{"compound": "scandium molybdenum carbide ScMoC2", "system": "(11-20)-cut slab, about 8 Å thick (on the ordered crystal's own axes), with Lu for the outermost Sc", "method": "DFT (PBEsol)", "mean nearest-neighbour (NN) spacing [Å]": 2.014, "thickness between the outermost atoms [Å]": 6.523, "separation between a replacement atom and the closest atom in the rest of the thin film [Å]": 2.312}